DFT results

δ-SnAu, uniaxial strain ∥ [11-20]: +0.5%
functional: PET-OMat-S (machine-learned potential)
E_strained − E_unstrained: 0.091 meV per atom
uniaxial normal stress (compression negative): 0.232 GPa

Ti3Pd5 (P4/mmm), +3% biaxial strain in the (001) plane
functional: MEAM (force field)
E_strained − E_unstrained: 13.50 meV per atom
mean in-plane stress (negative in compression): 4.817 GPa

CdPb3Te4 (Pmmm), biaxial ε_∥ = +2%, (001) plane
functional: DFT (PBEsol)
E_strained − E_unstrained: 6.860 meV per atom
mean in-plane stress (negative in compression): 1.669 GPa

ordered Sc0.25Al0.75N (Amm2), +2% biaxial strain parallel to (010), zero out-of-plane strain
functional: PET-MAD-S 1.6 (machine-learned potential)
E_strained − E_unstrained: 12.13 meV per atom
mean in-plane stress (negative in compression): 8.191 GPa